compound & symmetry & system & functional & remark & result & lab value \\
\hline
Sc₃MoN₄ & P2/c, No. 13 & - & DFT (PBEsol) & - & formation energy from the elements -1.7 eV atom⁻¹ & - \\
CrMn₂Ir₃ & Amm2, No. 38 & cell parameters taken from CrIr₃Ru₂ & vdW-DF2 & doubtful & total magnetic moment per atom 0.2 μB/atom & - \\
CsCl-type CsBr & Pm-3m & - & DFT (LDA) & - & hole conductivity effective mass (directional harmonic mean) 0.889 m0 & - \\
BaCaAg₂As₂ & P3̄m1, No. 164 & -1.5% strain applied along the [112̄0] axis & PET-OMat-S (machine-learned potential) & - & atomic volume 25 Å³/atom & - \\
SnPbTi₂O₆ & Amm2, No. 38 & - & DFT (PBEsol) & - & atomic volume 12 Å³/atom & - \\
BaCa₃S₄ & Cmmm, No. 65 & Cmmm site ordering & B1WC & - & calculated bandgap 3.2 eV & - \\
krypton & P6₃/mmc, No. 194 & P = 1.5 GPa & MS2 & - & effective mass of electrons 0.44 m0 & Kr (solid, Fm-3m) at ambient pressure: electron mass 0.5 m_e (from Wannier series of methyl iodide impurity, impurity absorption spectra) \\
Rb₄PtAs₂ & R3̄m, No. 166 & P = 3 GPa & DFT (r2SCAN) & - & density of electronic states g(E) within roughly 0.2 eV on either side of the Fermi level 0.931 states/eV per atom & - \\